DFT results

N2H4* → NH2NH* + H* on Cp-precovered Rh(111) (1.9 Cp/nm²) (slab cell with a surface area of 1.57 nm²) was studied in optB88-vdW//rev-vdW-DF2 (remark: the same calculation in rev-vdW-DF2 missed its lab check on clean surfaces' barriers; the clean surface's cell may differ in width), where its ΔETS relative to the clean surface (gas-phase reference for both) equals 0.30 eV.
Within RPBE//rev-vdW-DF2, the reaction SiH4* → SiH3* + H* on Mo(110) precovered with 2.3 (Cp) per nm² (1.75 nm² cell) (remark: the clean surface's value is doubtful; the clean surface's cell may differ in width) is found to have a ΔETS relative to the clean surface (gas-phase reference for both) of 0.32 eV.
Within optB88-vdW//rev-vdW-DF2, the reaction Ru(CH2CHCHCH2)(PhEt)* + O* → Ru(PhEt)* + CH2CHCHCH2O* on Ru(0001) precovered with 5.0 O per nm² (1.59 nm² cell, PhEt: ethylbenzene) (remark: the same calculation in rev-vdW-DF2 missed its lab check on clean surfaces' barriers; the barrier may be far too high, as the path may not begin at the reactant's lowest pose; the clean surface was searched harder than the layer; only an estimate, as no saddle converged; the clean surface's cell may differ in width; the clean surface's value is doubtful; it binds differently on the clean surface) is found to have a ΔETS relative to the clean surface (gas-phase reference for both) of 1.15 eV.
Within rev-vdW-DF2, the reaction Ir(EtCp)(cod)* → Ir(cyclo[CCH2CH2CHCHCH2CH2CH])(EtCp)* + H* on Ir(211) precovered with 7.7 CO per nm² (1.82 nm² cell, cod: 1,5-cyclooctadiene) (remark: this method missed its lab check on clean surfaces' barriers; the barrier may be too high, as the path starts above the reactants' lowest state; the clean surface was searched harder than the layer; it binds differently on the clean surface) is found to have a ΔETS relative to the clean surface (gas-phase reference for both) of 4.04 eV.
Within r2SCAN+rVV10//rev-vdW-DF2, the reaction Al(CH3)2Cl* → Al(CH3)Cl* + CH3* on Al-terminated RuAl(100) precovered with 2.5 (EtCp) per nm² (slab cell with a surface area of 1.61 nm²) (remark: the same calculation in rev-vdW-DF2 missed its lab check on clean surfaces' barriers; the barrier may be too high, as the path starts above the reactants' lowest state; the saddle has no imaginary mode on a rigid slab; the layer rearranges into a higher form than its reference, and a lower one may exist; the search may have missed a lower arrangement of the layer; the clean surface's cell may differ in width) is found to have a ΔETS relative to the clean surface (gas-phase reference for both) of 0.92 eV.